First-principles data

Compound, Symmetry, Case, Theory, Remark, Result
hydroxylated (101) face of α-cristobalite SiO2 with 4.9 OH nm⁻² present as single silanols, -, "band of the O-H stretch of weakly hydrogen-bonded OH bonded to Si (the lower in wavenumber of 2 such; one mode per cell) at the reacting site before the step O-H* + Hf(OEt)4 → O-Hf(OEt)3* + EtOH, 1.6 nm² cell", r2SCAN+rVV10, such values missed their lab check in r2SCAN+rVV10, wave number (harmonic) 3697 cm⁻¹; harmonic frequency ω of the deuterated analog (D for H) 2693 cm⁻¹
wurtzite AlN, P63mc, "Ga on Al's site next to a vacancy of N, net spin 0 μB at charge +1 and 1 μB at charge 0", r²SCAN, such values missed their lab check, luminescence band width at 0 K for capture of an electron by the defect with charge +1 0.49 eV; emission FWHM at 0 K for hole capture in charge state 0 0.51 eV
surface reaction SiH4* + F* ⟶ SiH3* + HF* over Si-terminated Mo3Si(110) with 17.7 nm⁻² of preadsorbed F, -, 1.35 nm² cell, r2SCAN+rVV10//rev-vdW-DF2, "not checked against measurements; the surface itself rearranges; it may split as it lands; the layer rearranges into a higher form than its reference, and a lower one may exist", Δ_rE for separately adsorbed species 1.61 eV
amorphous In-Zn oxide (In:Zn = 5:1), -, "In atom (bonded to 6 O; 3.91 Å from the defect) at an O vacancy (charge 0; the missing O was bonded to 3 In; nearest metals In at 1.8 Å, In at 1.9 Å, In at 2.4 Å, Zn at 3.0 Å and In at 3.8 Å)", LAK on r2SCAN geometries, "such values missed their lab check, which had only other elements; a learned potential made the glass", ¹¹⁵In quadrupolar coupling constant C_Q 321 MHz